Calculated properties

Formula & System & Method & Breaking Mo-Cl bond distance at the TS [Å] & Length of the forming Cl-B bond in the transition state [Å] & Magnitude of the imaginary frequency at the transition state in the rigid-slab approximation [cm⁻¹] & Bader charge on the adsorbate in the transition state (net) [e] & Zero-point vibrational energy correction to the forward reaction barrier [eV] \\
\hline
the reaction MoOCl3* + B* → MoOCl2* + BCl* on Mo(110) precovered with 23.2 B per nm² & 1.12 nm² cell & rev-vdW-DF2 & 2.72 & 2.15 & 126 & -1.36 & -0.05 \\